[r²SCAN] Nb5SiAs2 (I4/mcm) (remark: metallic, and in good metals electrons carry most of the heat): bulk modulus divided by modulus of rigidity = 1.92, v_l = 6.40 km/s, transverse elastic wave velocity v_t = 3.55 km/s, mean sound velocity v_m = 3.95 km/s, Debye temperature θ_D = 465 K, lower limit of lattice thermal conductivity = 1.2 W m⁻¹ K⁻¹
[r²SCAN] MgZr2Al (P4/mmm): spectral width of the hyperbolic regime = 0.00 eV, mean imaginary part of the interband dielectric function from 800 to 2500 nm = 29
[r²SCAN] Sr2Ni2In (Immm): volume = 23.7 Å^3/atom
[r²SCAN] LaNiCu₂Al₄ (R3̄m, no. 166): interband ε_2 at 0.5 eV = 72, interband ε_2 at 0.75 eV = 44, interband ε_2 at 1 eV = 24, interband ε_2 at 1.25 eV = 15, interband ε_2 at 1.5 eV = 15, interband ε_2 at 2 eV = 18
[r²SCAN] Pd₃GaSb (P2₁/m, no. 11): nearest-neighbour bond length d(Pd–Ga) = 2.43 Å, nearest-neighbour bond length d(Pd–Sb) = 2.58 Å
[r²SCAN] Ca₃Pd₄P₄ (Immm, no. 71): partial DOS of Ca 3d states at E_F per eV and Ca atom = 0.25, partial DOS of Pd 4d states at E_F per eV and Pd atom = 0.42, partial DOS of P 3p states at E_F per eV and P atom = 0.51
[r²SCAN] CaEu2(BO3)2 (C2/m): absolute value of the nuclear quadrupole coupling constant of europium = 171 MHz, highest Eu NQR frequency = 51.2 MHz, principal EFG component V_zz at the B site = 2.66 ×10²¹ V/m², EFG asymmetry parameter η at the B site = 0.11, absolute value of the nuclear quadrupole coupling constant of boron = 2.61 MHz, highest B NQR frequency = 1.31 MHz
[r²SCAN] BaMg₅Pd₂ (Immm, no. 71): principal EFG component V_zz at the Ba site = 6.71 ×10²¹ V/m², EFG asymmetry parameter η at the Ba site = 0.71, absolute value of the nuclear quadrupole coupling constant of barium = 38.3 MHz, highest Ba NQR frequency = 20.7 MHz, principal EFG component V_zz at the Pd site = -3.06 ×10²¹ V/m², EFG asymmetry parameter η at the Pd site = 0.51
[r²SCAN] Mn₂Ru (Cmcm, no. 63): R(450 nm) = 56 %, R(550 nm) = 58 %, R(633 nm) = 59 %, R(650 nm) = 59 %
[r2SCAN+rVV10] AgUI₆ (P3̄1m, no. 162): computed energy gap = 0.79 eV
[r²SCAN] La6Pt3Te (P21/m): worst-axis ρ_0λ = 63.0 ×10⁻¹⁶ Ω m²
[r²SCAN] NbPdPt (Pmmm, no. 47): computed band gap including spin-orbit coupling = 0.00 eV
[r²SCAN] Ca₃Pd₄Sn₇ (C2/m, no. 12): volume = 22.9 Å^3/atom
[r²SCAN] half-Heusler TaCoSn (F4̄3m, no. 216): elastic stiffness C11 = 335 GPa, elastic stiffness C12 = 102 GPa, elastic stiffness C44 = 83.6 GPa
[r2SCAN+rVV10] Y₂PTe (R3m, no. 160): interband ε_2 at 0.5 eV = 0.00, interband ε_2 at 0.75 eV = 0.00, interband ε_2 at 1 eV = 0.15, interband ε_2 at 1.25 eV = 2.7, interband ε_2 at 1.5 eV = 5.8, interband ε_2 at 2 eV = 11
[r2SCAN shifted to the HSE06 gap] Ba2La4Ti5O18 (R3m): photon energy hν at the 1 per micron onset of direct absorption = 4.01 eV, computed absorption onset energy minus bandgap = 0.09 eV, photon energy hν at the 10 per micron onset of direct absorption = 4.48 eV, direct-transition absorption coefficient α(589 nm) = 0.00 per μm, ideal PCE at 0.5 μm absorber thickness (direct transitions only) = 0.0 %
[r²SCAN] CoNiPt4 (P4/mmm): interband ε_2 at 3 eV = 13, interband ε_2 at 5 eV = 5.7
[r²SCAN] CuAuF₅ (P1̄, no. 2): average Bader charge of Cu = 1.51 e, average Bader charge of Au = 1.54 e, average Bader charge of F = -0.61 e
[r²SCAN] Y₃ScMg₄ (P4/mmm, no. 123): 4d orbital population per Y atom (occupied states) = 2.5, band center ε_4d − E_F of occupied Y states = -1.09 eV, 3d orbital population per Sc atom (occupied states) = 2.0, band center ε_3d − E_F of occupied Sc states = -0.87 eV
[r2SCAN+U] Li2MnOF3 (P41): Mn magnetic moment = 3.32 μ_B, O magnetic moment = -0.04 μ_B
[r2SCAN+rVV10] C₆H₉ClN₄O₅ (P1̄, no. 2): average Bader volume per C atom = 9.8 Å³, average Bader volume per H atom = 3.6 Å³, average Bader volume per O atom = 17.1 Å³, average Bader volume per N atom = 12.9 Å³, average Bader volume per Cl atom = 5.4 Å³
[r2SCAN+U] AcNiF₆ (C2/m, no. 12): average nickel spin moment with its induced spin polarisation included = 1 μ_B
[r2SCAN+U] CaFeO₃ (calcium ferrate(IV)) (Imma, no. 74): principal EFG component V_zz at the Ca site = -2.00 ×10²¹ V/m², EFG asymmetry parameter η at the Ca site = 0.45, absolute value of the nuclear quadrupole coupling constant of calcium = 1.97 MHz, highest Ca NQR frequency = 0.413 MHz, principal EFG component V_zz at the Fe site = 0.31 ×10²¹ V/m², EFG asymmetry parameter η at the Fe site = 0.60
[r2SCAN+rVV10] Cs₂NaSbBr₆ (Fm3̄m, no. 225): formation energy per atom = -1.50 eV atom⁻¹
[r²SCAN] HfTaAl₂ (P4/mmm, no. 123): density of electronic states at ε_F = 0.52 per eV per atom
[r2SCAN+rVV10] Cs2Ag2GeS4 (Fddd): hole effective mass along [001] = 0.81 m_e, b-axis hole effective mass = 2.5 m_e, m*_h,a = 5.8 m_e
[r²SCAN] monazite-type bismuth arsenate: r²SCAN bandgap excluding SOC = 3.95 eV
[r2SCAN+rVV10] BaSr₃Ni (I4mm, no. 107): bare conduction-electron plasma energy E_p = 1.65 eV, smallest principal Drude plasma energy ħω_p = 1.57 eV, lowest plasmon excitation energy = 5.47 eV, Q_LSP (−ε′/ε″) at 633 nm = 0.52, solar-weighted absorptance of an optically thick sample = 40 %, T_vis of a 10 nm film = 42 %
[r2SCAN+rVV10] Mg₄CdTe₅ (P3m1, no. 156): average Bader charge of Mg = 1.61 e, average Bader charge of Cd = 0.62 e, average Bader charge of Te = -1.41 e
[r²SCAN] YPdPtAl (P63mc): formation energy per atom = -1.14 eV atom⁻¹
[r²SCAN] LaMg₂Al (Cmcm, no. 63): elastic stiffness C44 = 28.6 GPa, elastic stiffness C55 = 55.4 GPa, elastic stiffness C66 = 33.3 GPa
[r²SCAN] Cu₅Au₂ (C2/m, no. 12): smallest copper–copper separation d_min = 2.61 Å, nearest-neighbour bond length d(Cu–Au) = 2.63 Å